Q: What does DD-PBE0 on HSE06 geometries give for N on O's site next to Si on La's site in hexagonal La2O3 (P-3m1) (charge +1, spin 1/2, on the O site with 6 La at a mean 2.73 Å, about Cs symmetry, nucleus: N with 5 La at 2.41 to 2.75 Å, part of the defect and with the most spin) (remark: this charge is never the stable one)?
A: The isotropic hyperfine parameter A_iso of ¹⁴N is 16.4 MHz, the ¹⁴N anisotropic hyperfine constant b (A∥ = a + 2b) is 37.0 MHz, the ¹⁴N NQCC is 5.68 MHz and the N↑ − N↓ in the atom's Voronoi cell is 0.882 electrons.

Q: What does PBEsol give for Al_6 cluster supported on a MoTe₂ monolayer (best structure from the search, no reaction with the substrate) (remark: the same calculation in r2SCAN+rVV10 missed its lab check)?
A: The E_b = [n E_adatom/slab − E_cluster/slab − (n − 1) E_slab]/n is 0.99 eV, the ΔE per atom relative to bulk metal is 1.25 eV, the cluster binding energy per atom with respect to atoms in vacuum (> 0 if bound) is 2.56 eV, the dissociation energy into adsorbed 4-atom and 2-atom clusters is 2.56 eV and the dissociation energy into adsorbed 3-atom and 3-atom clusters is 3.37 eV.

Q: What does HSE06 give for an O vacancy near the interface of amorphous La2O3 on amorphous SiO2 (1.5 Å into the amorphous La2O3 from interface 2, at a site bonded to 4 La, Fermi level at the VBM of amorphous La2O3, against O2 molecules) (remark: one site in one model; a lower electronic state wasn't relaxed; not converged with the cell's size; not checked against measurements)?
A: The formation energy for a defect charge of 0 is 6.12 eV.

Task: estimate the r²SCAN+rVV10 result for the etch step *GaF + HF(g) → *GaF-F + H (on 1 N) (HF splitting its H-F bond) on (101̄0) face of GaN with one F adsorbed on each topmost Ga site and one H on each topmost N site (0.99 nm² slab model) (remark: the saddle covers only a later part of the step).
Answer: ZPE correction to E_a (adsorbed state → TS) -0.09 eV and ΔZPE (separated reactants → TS) -0.01 eV

Q: What does CCSD(T)//ωB97X-D3(BJ) give for the gas-phase dissociative electron attachment e⁻ + GeH3(NEt2) → GeH3⁻ + NEt2 (remark: not checked against measurements)?
A: The thermodynamic energy threshold E_thr at 0 K is 1.43 eV.

Task: estimate the TASK result for a missing gallium atom with 3 added H near the interface of amorphous Al₂O₃ on amorphous InGaZnO₄ (2.2 Å deep in a-InGaZnO₄, measured from interface 1) (remark: one site in one model; a metastable level in HSE06; the glass itself may hold the carrier; includes a wider rearrangement of the stack; the same calculation in HSE06 missed its lab check).
Answer: Fermi level above the amorphous InGaZnO₄ VBM at which charge states +2 and +1 have equal formation energy 0.58 eV

Q: What does rev-vdW-DF2 give for the reaction Ru(chd)(CO)3* → Ru(CO)3* + chd* on Al-terminated RuAl(100) precovered with 14.9 Al per nm² (1.61 nm² cell, chd: 1,3-cyclohexadiene) (remark: the layer is metastable; DFT didn't follow the whole path)?
A: The length of the breaking Ru-C bond in the transition state is 2.14 Å, the imaginary frequency of the transition state (magnitude, rigid slab) is 29 cm^-1, the net adsorbate charge at the transition state from Bader analysis is -4.89 e and the ΔE_ZPE‡ for the forward reaction is -0.07 eV.

Q: What does PBEsol + harmonic transition-state theory on rescaled r²SCAN geometries and vibrations give for Cl migration by the interstitial mechanism in Ti2N (P42/mnm) (at rest Cl takes a site of N and pushes that atom out, in the fastest direction, along [001], under 1 bar each of HCl and H2, as if the solution stayed dilute and no compound formed) (remark: not checked against measurements; the lowest interstitial has a host atom off its site, which may take a high barrier to reach; in the undisturbed crystal it would dissolve less, bind to vacancies more strongly and perhaps move faster; one saddle of the network is mostly a move of host atoms, with an assumed prefactor; reaching this path from the most stable site may cost more)?
A: The base-10 logarithm of the permeability in atoms per meter per second at 100 °C is -18.6, the base-10 logarithm of the permeability in atoms per meter per second at 400 °C is -2.9 and the base-10 logarithm of the permeability in atoms per meter per second at 800 °C is 4.4.

Q: What does HISS give for an As dangling bond, backed by one As, one Ga and one In, where S replaces the As, near the interface of Al₂O₃ on In₀.₅Ga₀.₅As(001) with As termination (bottom As-terminated (001) In₀.₅Ga₀.₅As/Al₂O₃ interface #2, site 1.3 Å into In₀.₅Ga₀.₅As) (remark: one site in one model; not checked against measurements)?
A: The passivation reaction energy (negative if exothermic) exchanging atoms with orthorhombic S8 and grey As (Fermi level at mid-gap of In0.5Ga0.5As) is -0.69 eV.

Q: What does r2SCAN give for an O atom (neighbours Ga at 1.81 Å (which has 4 O), Zn at 1.95 Å (4 O), Zn at 1.95 Å (4 O); 3.22 Å from the defect) at an O vacancy (charge 0; the missing O was bonded to 1 Ga and 3 Zn; nearest metals Zn at 1.4 Å, Zn at 1.8 Å, Zn at 1.9 Å, Ga at 3.0 Å and Zn at 3.4 Å) in amorphous gallium-zinc oxide (1:5 Ga:Zn) (remark: not checked against measurements; a learned potential made the glass; includes a lasting rearrangement of the glass; with the core hole its sign may differ)?
A: The initial-state O 1s core-level binding energy shift relative to the O average in the defect-free film is -0.48 eV and the initial-state oxygen 1s core-electron binding energy minus that of the same atom without the defect is -0.82 eV.

Task: estimate the PBEsol on HSE06 geometries result for the phosphorus–phosphorus complex (P_Ge–P_Si) in zinc-blende SiGe (F4̄3m) (an ordered alloy, charge +1, spin 1/2, about C3v symmetry, nucleus: Si with 4 Ge at 2.40 Å, 7.95 Å from the atom with the most spin, mean of 3 alike) (remark: the isotropic part lacks core polarization).
Answer: isotropic ²⁹Si hyperfine parameter A_iso -22.6 MHz and A_dip(²⁹Si) (A∥ = A_iso + 2A_dip) -1.36 MHz

Task: estimate the HSE06 result for the tin–hydrogen complex (Sn_Ga–Hᵢ) in GaAs (charge +1, spin 1/2, about C3v symmetry, nucleus: Ga with 4 As at 2.45 to 2.47 Å, 4.09 Å from the atom with the most spin, mean of 3 alike) (remark: this charge is never the stable one; the isotropic part lacks core polarization).
Answer: principal value of A(⁶⁹Ga) closest to zero 16.8 MHz, ⁶⁹Ga principal hyperfine coupling constant (second largest in magnitude) 17.8 MHz and ⁶⁹Ga A-tensor eigenvalue of largest magnitude 34.4 MHz

Task: estimate the r²SCAN with semicore states result for an O atom (bonded to 2 In and 1 Ga at 1.84 to 2.15 Å) in In-Ga-Zn oxide (amorphous, 2:1:2 metal atomic ratio) (pristine, quenched model 5) (remark: such values missed their lab check; a learned potential made the glass).
Answer: ¹⁷O C_Q 5.93 MHz

Q: What does HSE06 on r²SCAN geometries give for InAs:Sn (F-43m, [Sn] = 1.1×10²¹ cm⁻³, 6.25% of the As sublattice) (ordered doping with neutral centers, lattice parameters constrained to undoped r2SCAN+rVV10 values, excluding spin-orbit coupling) (remark: not checked against measurements)?
A: The E_VBM − E_F (pristine host, rigid bands, equal hole concentration) is 0.295 eV and the Fermi-level density of states N(E_F) for the same number of holes in rigid host bands is 6e+21 per eV per cm³.

Task: estimate the LAK on r²SCAN geometries result for an O atom (bonded to 4 In at 2.13 to 2.27 Å) in am-In₂O₃ (pristine, quenched model 7) (remark: such values missed their lab check; a learned potential made the glass).
Answer: ¹⁷O C_Q 1.60 MHz

Task: estimate the optB86b-vdW on r²SCAN geometries result for substitutional silver on the silicon site in cubic Ni₃Si (Pm3̄m) (remark: not checked against measurements).
Answer: defect formation energy of dissolved Ag, chemical potentials fixed by bulk Ag and bulk Si 3.24 eV

Q: What does PBEsol (partly with r²SCAN force constants) + T-matrix and Boltzmann transport give for Li on Si's site in 3C-SiC (F-43m) (charge -1, 2 unpaired electrons, no free-carrier scattering) (remark: the same calculation in r2SCAN missed its lab check on dopants that give free carriers; the defect's scattering is probably a little low; leaves out scattering by the defect's spin or reorientation; may not be converged in the phonon mesh; rough, as its electronic state depends on the k-points; sensitive to a small gap between the defect's levels)?
A: The κ_ph (T = 300 K, n_def = 1 × 10¹⁷ cm⁻³) is 482 W/m-K, the lattice component of the thermal conductivity at room temperature with 1 × 10¹⁸ defects per cm³ is 472 W/m-K, the lattice thermal conductivity κ_l (300 K, 1e19 defects/cm³) is 402 W/m-K, the k_ph (300 K, defect conc. 1e20 cm⁻³) is 218 W/m-K and the lattice part of the thermal conductivity at room temperature with 1 × 10²¹ defects per cm³ is 83.5 W/m-K.

Task: estimate the r2SCAN result for an O atom (bonded to 2 In and 2 Zn; 2.62 Å from the defect) at an O vacancy (charge 0; the missing O was bonded to 2 In and 2 Zn; nearest metals In at 1.5 Å, Zn at 2.0 Å, In at 2.5 Å, Zn at 2.5 Å and Zn at 3.3 Å) in amorphous indium-zinc oxide (1:5 In:Zn) (remark: not checked against measurements; a learned potential made the glass; includes a lasting rearrangement of the glass; with the core hole its sign may differ).
Answer: initial-state O 1s core-level binding energy shift relative to the O average in the defect-free film -0.10 eV and initial-state oxygen 1s core-electron binding energy minus that of the same atom without the defect 0.17 eV

Task: estimate the optB88-vdW//rev-vdW-DF2 result for NO adsorbed on the (100) facet of NiAl with Al as the terminating layer (remark: the same calculation in rev-vdW-DF2 missed its lab check).
Answer: ΔE_ads (negative for stable adsorption) -4.13 eV and formation energy referenced to gas-phase NH₃, H₂O and H₂ -0.03 eV

Q: What does HSE06+D3(BJ) give for interstitial hydrogen near the interface between amorphous HfO₂ and monolayer MoS₂ (distance to interface 1 = 0.2 Å, in a-HfO₂, CN(O) = 1 at q = +1, CN(Hf) = 1 at q = -1) (remark: one site in one model; one charge is only metastable; this method missed its lab check; includes rebonding)?
A: The mass-weighted structural difference between the equilibrium geometries in charge states +1 and -1 is 12.3 amu^½ Å.

Task: estimate the RPBE on r²SCAN+rVV10 geometries result for a shorted capacitor of polar (Pca21) Hf0.5Zr0.5O2 (111) between Ir(111) electrodes (6 cation planes thick, ordered alloy, fcc Ir strained to fit the film, abrupt single-domain model, polarization counted from cubic fluorite, with 1/2 N added for each outermost cation at its top interface, at the top electrode) (remark: the same calculation in r2SCAN+rVV10 missed its lab check; includes any change in the interface's bonding).
Answer: ferroelectric modulation of the electron barrier height (polarisation away from minus towards the electrode) 0.48 eV

Task: estimate the HSE06 on r²SCAN geometries result for an O atom (bonded to 2 In and 2 Zn; 3.42 Å from the defect) at an O vacancy with one H 3.5 Å away (charge -1; as H on metal; the missing O was bonded to 1 In and 3 Zn; the metals nearest to the vacant site are Zn at 1.5 Å, Zn at 2.0 Å, Zn at 2.1 Å, In at 2.1 Å and In at 3.5 Å) in amorphous indium-zinc oxide (1:3 In:Zn) (remark: such values missed their lab check; a learned potential made the glass; it may ionize in a larger cell; metals trap two of the electrons, and in HSE06 such forms are almost never as stable as charge +1).
Answer: ¹⁷O C_Q -1.58 MHz

Q: What does r2SCAN give for a Zn atom (bonded to 5 O; to 6 O without the defect; 2.47 Å from the defect) at an O vacancy (charge +2; the missing O was bonded to 2 In and 2 Zn; nearest metals In at 2.2 Å, Zn at 2.5 Å, Zn at 2.5 Å, Zn at 2.9 Å and Zn at 3.2 Å) in In-Ga-Zn oxide (amorphous, 5:1:6 metal atomic ratio) (remark: such values missed their lab check; a learned potential made the glass; includes a lasting rearrangement of the glass)?
A: The C_Q (e²qQ/h) of ⁶⁷Zn is 15.5 MHz and the EFG tensor asymmetry is 0.52.

Q: What does r2SCAN give for a rhenium interstitial defect in hexagonal Ta₅N₆ (P6₃/mcm) (remark: not checked against measurements; the ideal crystal is unstable in this method)?
A: The E_sol(Re) vs. bulk Re is 4.40 eV.